[r2SCAN] beta-SrCN₂: heat of formation = -0.98 eV atom⁻¹; vs experimental value: SrCN2 (phase not stated): formation enthalpy -72.5 kcal/mol (298 K)